DFT results

When monoclinic Sr₂Mo₂CP₂ (space group C2/m) is calculated with LDA, the density of states within about 0.2 eV of the Fermi level is 0.681 states/eV per atom.
We ran mTASK on tetragonal WFeIr₂ (space group P4/mmm) and found that its density of states within about 0.2 eV of the Fermi level is 0.455 states/eV per atom and its mean Fermi velocity is 4.920 10⁵ m/s.
When PtPd2Zn6 (space group C2/m) (-1.5% biaxial strain in the (001) plane) is calculated with BEEF-vdW, the density of states within about 0.2 eV of the Fermi level is 0.261 states/eV per atom.
When rhombohedral Na₂Cu₂CaBi₂ (space group R3̄m) is calculated with HSE06, the density of states within about 0.2 eV of the Fermi level is 0.023 states/eV per atom.